DFT results

rev-vdW-DF2//r2SCAN+rVV10 gives Ta(NMe2)5 adsorbed on amorphous Al2O3 with 7.2 OH per nm² (molecularly adsorbed at 0.45 per nm²) (remark: not checked against measurements; partly dissociated, with a bond stretched by over 18%; one small patch, and a learned potential made the glass; the surface is metastable, as it has a lower form; at best metastable, as a reacted form is lower in r2SCAN+rVV10; a bond of the surface opens) a binding energy to the surface (negative if bound) of -1.26 eV. r2SCAN+rVV10 predicts that HfCp2Cl2 adsorbed on TiN(111), with a full layer of O in the places of the next N (molecularly adsorbed at 1.08 per nm²) (remark: not checked against measurements; an idealized termination; a bond of the surface opens) has a binding energy to the surface (negative if bound) of -0.93 eV. rev-vdW-DF2//r2SCAN+rVV10 gives SiH(NMe2)3 adsorbed on β-Si3N4(0001) with 6.0 OH and 6.0 NH per nm² (molecularly adsorbed at 0.67 per nm²) (remark: not checked against measurements; the surface is metastable, as it has a lower form) a binding energy to the surface (negative if bound) of -0.86 eV. HSE06-D3//r2SCAN+rVV10 predicts that AlEt3 adsorbed on Si(100)-(2×1), with one OH and one H on each dimer, and every OH on the same side of the row (coverage 0.85 per nm², intact) (remark: not checked against measurements; counts from the monomer, though the vapour can be largely dimers) has a binding energy to the surface (negative if bound) of -1.46 eV. RPBE-D3//r2SCAN+rVV10 predicts that SiCl4 on the bare Ge(111) (2×2) adatom–rest-atom surface (molecularly adsorbed at 0.60 per nm²) (remark: the same calculation in r2SCAN+rVV10 missed its lab check; at best metastable, as a reacted form is lower in r2SCAN+rVV10) has a binding energy to the surface (negative if bound) of -0.45 eV. RPBE-D3//r2SCAN+rVV10 predicts that trimethyl(pyrrolidino)silane adsorbed on hydroxylated monoclinic HfO2(-111), with 2.3 terminal OH and 2.3 bridging OH per nm² (coverage 0.76 per nm², intact) (remark: not checked against measurements) has a binding energy to the surface (negative if bound) of -1.22 eV. rev-vdW-DF2//r2SCAN+rVV10 gives (3-aminopropyl)triethoxysilane adsorbed on Si0.5Ge0.5(100)-(2×1), with one H on each dimer atom (molecularly adsorbed at 0.41 per nm²) (remark: not checked against measurements; one random arrangement of the alloy) a binding energy to the surface (negative if bound) of -0.62 eV. vdW-DF2 predicts that Hf(OMe)4 adsorbed on W(110), with half a layer of O in threefold hollows (2×1) (molecularly adsorbed at 0.88 per nm²) (remark: not checked against measurements; counts from the monomer, though the vapour can be largely dimers) has a binding energy to the surface (negative if bound) of -1.64 eV. optB88-vdW//rev-vdW-DF2 predicts that Rh(EtCp)(chd) adsorbed on Rh(211) (chd: 1,3-cyclohexadiene) (remark: the same calculation in rev-vdW-DF2 missed its lab check) has a ΔE_ads (negative for stable adsorption) of -3.56 eV and a formation energy relative to Rh(s), CH4(g) and H2(g) of 10.16 eV. rev-vdW-DF2 gives AlH3(N(CH3)3) adsorbed on Mo(110) precovered with 5.3 Br per nm² (simulation cell of 1.12 nm² in the surface plane) (remark: this method missed its lab check on clean surfaces; the layer rearranges into a higher form than its reference, and a lower one may exist; it may split as it lands) a ΔE_ads (negative for stable adsorption) of -2.87 eV. ωB97M-V//r2SCAN+rVV10 gives hexafluorobutadiene adsorbed on α-cristobalite SiO2(101) with 4.9 Si-CH3 per nm² (molecularly adsorbed at 0.61 per nm²) (remark: not checked against measurements; at best metastable, as a reacted form is lower in r2SCAN+rVV10) a binding energy to the surface (negative if bound) of -0.34 eV. rev-vdW-DF2//r2SCAN+rVV10 gives acetic acid adsorbed on fluorinated bixbyite In2O3(111), with 3.4 bridging F per nm² (molecularly adsorbed at 0.56 per nm²) (remark: not checked against measurements) a binding energy to the surface (negative if bound) of -1.36 eV.